{"formula": "ScIr₃B", "sg": "Pm3̄m, cubic", "case": "(210) surface plane", "xc": "r2SCAN meta-GGA", "workfunction [eV]": 4.48}
{"formula": "GaGe₂Sb", "sg": "Pmma, orthorhombic", "xc": "r2SCAN+rVV10", "cell volume per atom [Å^3/atom]": 25.7}
{"formula": "FeRu₄Al₃", "sg": "P4/mmm, tetragonal", "case": "double counting: fixed, kelvin: 600", "xc": "r2SCAN+DMFT at 600 K with a fixed double counting", "spectral weight on magnetic ions normalised to the total at the poorer edge of the DMFT energy gap, assigned 0 if there is no gap or a broad band sets it [%]": 0.00}
{"formula": "TiCu₃P₂", "sg": "P3̄m1, trigonal", "xc": "r2SCAN+rVV10", "D_calc [g/cm^3]": 6.08, "energy relative to the most stable decomposition products [meV atom⁻¹]": 40, "atomization energy per atom [eV per atom]": 4.53, "DOS at the Fermi level [per eV per atom]": 0.20}
{"formula": "NiGaTe₂", "sg": "P3m1, trigonal", "case": "compare: mixture", "xc": "BEEF-vdW against the same mixture relaxed again", "formation energy from competing phases (BEEF-vdW) [meV atom⁻¹]": 53}
{"formula": "Ca₂Fe₃O₇", "sg": "P2₁, monoclinic", "xc": "r2SCAN meta-GGA", "shear modulus [GPa]": 43, "Young's modulus (Y) [GPa]": 112}
{"formula": "CdZn4Te5", "sg": "I-4m2", "xc": "r2SCAN meta-GGA", "incompressibility [GPa]": 48}
{"formula": "Rb₂PtHg", "sg": "Fm3̄m, cubic", "xc": "r2SCAN meta-GGA", "ΔEf [eV per atom]": -0.03}
{"formula": "B₄CN₄", "sg": "Cm, monoclinic", "xc": "r2SCAN+rVV10", "net magnetic moment μ [μB per atom]": 0.00}
{"formula": "MoMnC", "sg": "P2₁/c, monoclinic", "xc": "r2SCAN meta-GGA", "net magnetic moment μ [μB per atom]": 0.00}
{"formula": "CeLu₂MgN₄", "sg": "Cmmm, orthorhombic", "case": "(021) surface plane", "xc": "r2SCAN meta-GGA", "surface energy γ [J/m^2]": 1.01}
{"formula": "V6SiB", "sg": "Pmc21", "xc": "r2SCAN meta-GGA", "ΔEf [eV per atom]": -0.35}
{"formula": "Ag2GaAlO4", "sg": "P-3m1", "xc": "r2SCAN meta-GGA", "ΔEf [eV per atom]": -1.79}
{"formula": "Y₂Mn₃S₃Cl₆", "sg": "R3̄c, rhombohedral", "xc": "r2SCAN meta-GGA", "remark": "the magnetic order is undecided", "maximum local magnetic moment [μB]": 4.13, "magnetic polarization J [T]": 0.00, "E(lowest non-FM order) − E(FM) [meV per magnetic atom]": -136.3}
{"formula": "CdGaBiSe", "sg": "R3m, rhombohedral", "case": "start: HSE06", "xc": "G0W0 from HSE06 with spin-orbit coupling", "G0W0 class margin [eV]": 0.52}
{"formula": "Co₅AlSi₂", "sg": "P4/mmm, tetragonal", "case": "double counting: fixed, bands: pbesol, kelvin: 600", "xc": "PBEsol+DMFT at 600 K with a fixed double counting, paramagnetic", "DMFT-calculated electronic gap of the paramagnet [eV]": 0.0, "m*/m_DFT from DMFT": 3.43, "DMFT Sommerfeld coefficient per mole of formula units [mJ/(mol K²)]": 69.2, "DMFT long-time local moment along one axis in the paramagnetic state, maximum over sites [μB]": 1.40, "largest equal-time local moment along one axis in DMFT [μB]": 1.79}